First-principles data

SrMg$_{2}$Hg$_{6}$ (Immm, no. 71)
functional: HSE06
volume: 25.3 Å³ per atom